Computed values

When Ta2Mo2C3 (P-1) is calculated with HSE06 hybrid DFT, the density of states within about 0.4 eV of the Fermi level is 0.311 states/eV per atom. When P substituting for S (site 4 of 6) in ZrSn4S6Se4 (P3m1) (1 in 18) is calculated with r2SCAN+D3(BJ), the substitution energy is 2.3 eV.